Simulation summary

Compound & System & Theory & Remark & Result \\
\hline
amorphous 1:3:6 indium-gallium-zinc oxide & Zn atom (with a share of the trapped electrons; neighbours O at 1.99, 2.05 and 2.05 Å; nearest metal Zn at 2.51 Å; 4.37 Å from the defect) at interstitial H (charge -1; as a hydroxyl; nearest metals Zn at 2.5 Å, Ga at 2.5 Å, Zn at 2.5 Å, Ga at 2.7 Å and Zn at 3.0 Å) & r²SCAN ΔSCF & not checked against measurements; a learned potential made the glass; metals trap two of the electrons, and in HSE06 such forms are almost never as stable as charge +1; includes a lasting rearrangement of the glass; without the cell's charged background, about 0.2 eV higher per unit of positive charge & Zn 2p core-level binding energy shift relative to the Zn average in the defect-free film -0.01 eV \\
amorphous In-Zn oxide (In:Zn = 1:5) & Zn atom (with a share of the trapped electrons; neighbours O at 1.90, 2.10 and 2.14 Å; nearest metal Zn at 2.44 Å; 2.01 Å from the defect) at an O vacancy (charge 0; the missing O was bonded to 1 In and 3 Zn; nearest metals Zn at 1.5 Å, Zn at 2.0 Å, Zn at 2.4 Å, In at 2.5 Å and Zn at 3.1 Å) & HSE06 ΔSCF on r²SCAN geometries & not checked against measurements; a learned potential made the glass & Zn 2p core-level binding energy shift relative to the Zn average in the defect-free film -0.08 eV \\
amorphous InGaZnO4 generated with a cooling rate of 270 K/ps & metal atom (of those within 4 Å) whose 1s level changes most at interstitial H (charge +1) & r²SCAN ΔSCF & not checked against measurements; a learned potential made the glass; without the cell's charged background, about 0.2 eV higher per unit of positive charge; some sites include a lasting rearrangement of the glass & Zn 2p CLS (min. of 13 Zn sites, site BE minus average Zn BE in the defect-free film) -0.06 eV; maximum ΔE_B(Zn 2p) over 13 Zn-occupied sites, referenced to the mean for Zn in the defect-free film 1.13 eV; ΔE_B(Zn 2p) relative to the Zn average in the defect-free film (mean of the 8 sites coordinated to 4 O) 0.29 eV \\
amorphous 1:1:2 indium-gallium-zinc oxide & Zn atom (neighbours O at 2.00, 2.07, 2.15 and 2.34 Å; H at 1.64 Å; nearest metal In at 3.02 Å; 1.64 Å from the defect) at an O vacancy holding one H (charge -1; as H on metal; the missing O was bonded to 1 In and 3 Zn; nearest metals Zn at 1.7 Å, In at 1.8 Å, Zn at 2.2 Å, Zn at 2.5 Å and Zn at 3.5 Å) & HSE06 ΔSCF on r²SCAN geometries & not checked against measurements; a learned potential made the glass; it may ionize in a larger cell; metals trap two of the electrons, and in HSE06 such forms are almost never as stable as charge +1; without the cell's charged background, about 0.2 eV higher per unit of positive charge & Zn 2p core-level binding energy shift relative to the Zn average in the defect-free film 0.00 eV \\